Computed values

Calculations on Ca<sub>2</sub>TaPt<sub>4</sub>Ge<sub>3</sub> (P-4m2, tetragonal) with r²SCAN yield an occupation n_5d per Ta atom of 4.0, a DOS-weighted average of E − E<sub>F</sub> over occupied Ta 5d states of -3.05 eV, an occupation n_5d per Pt atom of 9.0, a DOS-weighted average of E − E<sub>F</sub> over occupied Pt 5d states of -4.20 eV, an occupation n_4s per Ge atom of 1.5 and a DOS-weighted average of E − E<sub>F</sub> over occupied Ge 4s states of -9.43 eV. With r2SCAN+rVV10, we obtain for rubidium tetraiodozincate (P2<sub>1</sub>/m, monoclinic) a ΔH<sub>f</sub> of -1.30 eV atom⁻¹. Calculations on Cs<sub>6</sub>PbI<sub>8</sub> (R-3, rhombohedral) with r2SCAN+rVV10 yield a minimum Pb–I interatomic distance of 3.25 Å and a minimum Cs–I interatomic distance of 3.81 Å. With r2SCAN+rVV10, we obtain for BaAg<sub>2</sub>SnTe<sub>3</sub>Se (P1, triclinic) an electron effective mass at 16° from the c axis of 0.25 m_e, an electron mass 17° off the [1−10] direction of 0.39 m_e and an electron mass 11° off the [111] direction of 0.49 m_e. With HSE, we obtain for Cu<sub>2</sub>PdBr<sub>8</sub> (C2/m, monoclinic) a calculated minimum vertical gap between the valence and conduction bands of 0.76 eV, a calculated E<sub>g</sub> (with SOC) of 0.55 eV and a calculated lowest direct energy gap with spin–orbit effects of 0.74 eV. With r²SCAN, we obtain for Zr<sub>3</sub>NiO (Cmcm, orthorhombic) a shear modulus of 75.0 GPa, an elastic modulus of 195 GPa, a lateral contraction ratio ν of 0.30, a density of 7.21 g/cm^3, a bulk modulus of elasticity of 162 GPa and a universal elastic anisotropy (A<sub>U</sub>) of 0.23. With r2SCAN+U, we obtain for CaCrO<sub>3</sub> (P-1, triclinic) an avg. Bader vol. (Ca) of 11.6 Å3, an avg. Bader vol. (Cr) of 7.0 Å3 and an avg. Bader vol. (O) of 13.2 Å3. With r²SCAN, we obtain for LaTaO<sub>3</sub>(TeO<sub>3</sub>) (P-1, triclinic) a calculated minimum vertical gap between the valence and conduction bands of 3.94 eV and a calculated E<sub>g</sub> (with SOC) of 3.89 eV. Calculations on BaInF5 (P21/c) with r²SCAN yield an average net Bader charge per Ba atom of 1.76 e, an average net Bader charge per In atom of 2.19 e and an average net Bader charge per F atom of -0.79 e. Calculations on Sr<sub>3</sub>CaRh (C2/m, monoclinic) with r²SCAN yield a single-crystal elastic constant C11 of 39.4 GPa, a single-crystal elastic constant C12 of 12.2 GPa, a single-crystal elastic constant C13 of 11.3 GPa, a single-crystal elastic constant C22 of 38.2 GPa, a single-crystal elastic constant C23 of 11.6 GPa and a single-crystal elastic constant C33 of 37.7 GPa. Calculations on TaCrMnGa (F-43m, cubic) with r²SCAN yield a ratio of absorption cross-section to particle volume for a small sphere suspended in water at wavelengths of 400 to 700 nm of 7.2 μm²/μm³ and a ratio of absorption cross-section to particle volume for a small sphere suspended in water at wavelengths of 700 to 1350 nm of 2.8 μm²/μm³. Calculations on NaAu(IO<sub>3</sub>)<sub>4</sub> (P2<sub>1</sub>/c, monoclinic) with r²SCAN yield a conduction-band effective mass 3° off the bc-plane normal of 2.9 m_e and an electron effective mass at 3° from the c axis of 22 m_e.